{"formula": "tetragonal WO3", "sg": "P4/ncc", "case": "In substituting for W, 25% In", "xc": "vdW-DF2", "remark": "doubtful: the cells may differ in a second way, such as a distortion that only some of them made, so their differences needn't come from the stated change", "theoretical largest energy gap near the Fermi level [eV]": 0.762, "observed": "WO3 (P21/c): band gap = 2.8 eV (n-type)"}
{"formula": "perovskite CuSeO3", "sg": "Pnma", "case": "Te substituting for Se, 12.5% Te", "xc": "HSE12", "remark": "doubtful", "theoretical largest energy gap near the Fermi level [eV]": 3.800, "observed": "undoped CuSeO3 (phase not stated): band gap = 3.9 eV"}
{"formula": "Ga2In3N5", "sg": "I-4m2, #119", "case": "Ge-on-Ga substitution (Ge_Ga), sublattice concentration 1/10", "xc": "r²SCAN", "theoretical largest energy gap near the Fermi level [eV]": 0.334, "theoretical gap between the highest occupied and lowest unoccupied levels [eV]": 0.000}
{"formula": "Zn2Ba2PAsO", "sg": "Cm, #8", "xc": "HSE06", "theoretical largest energy gap near the Fermi level [eV]": 1.583, "theoretical gap between the highest occupied and lowest unoccupied levels [eV]": 1.583}